r2SCAN predicts that TiMn4Ga (C2/m) has a nearest neighbours (Mn–Ga) of 2.64 Å, a nearest neighbours (Mn–Mn) of 2.64 Å and a nearest neighbours (Ti–Ga) of 2.72 Å. r2SCAN predicts that Co3Zn10 (Fmm2) has a volume of 13.2 Å³/atom. r2SCAN+rVV10 predicts that TlNp2Br6 (C2/m) has a magnetisation of 0.31 T. r2SCAN+rVV10 gives USnTe4 (Cmc21) a field gradient Vzz (Sn) of 6.06 ×10²¹ V/m² and a field gradient's asymmetry (Sn) of 0.69. r2SCAN predicts that YScMo2C3 (Cm) has an elastic constant (C46) of 9.1 GPa. r2SCAN predicts that Na4P2O7 (P212121) has an electron density of states mass of 0.55 m_e, an effective density of conduction states at 300 K of 1e+19 per cm³, a distance to the next conduction band of 0.62 eV, a hole mass of 24 m_e, a hole density of states mass of 24 m_e and an effective density of valence states at 300 K of 3e+21 per cm³. r2SCAN+U gives orthorhombic neodymium cobalt oxide (Pnma) a net moment without 4f moments of 0.00 μB per formula unit. HSE06 predicts that Ba3YPt2O9 (P-3m1) has a calculated gap of one spin of 2.68 eV. r2SCAN predicts that K2Ag2Au (Immm) has a states at Fermi level with spin-orbit coupling of 0.23 per eV per atom. r2SCAN+SOC predicts that H2Te2S4 (P1) has a valence spin splitting of 66 meV, a conduction spin splitting of 97 meV and a conduction spin splitting coefficient α of 0.51 eV Å. r2SCAN gives Pd2Au3In2 (C2/m) a mean Bader basin volume (Pd) of 17.4 Å³, a mean Bader basin volume (Au) of 19.4 Å³ and a mean Bader basin volume (In) of 15.3 Å³. r2SCAN gives IrPdZnSn (I-4m2) a colour CIELAB (L*) of 75, a colour CIELAB (a*) of 0.00, a colour CIELAB (b*) of 5 and a colour CIELAB (C*) of 5.